PBE+D3(BJ) gives a two-dimensional structure of ordered In₀.₅Ga₀.₅Se (remark: doubtful) a CBM depth below vacuum of 4.44 eV.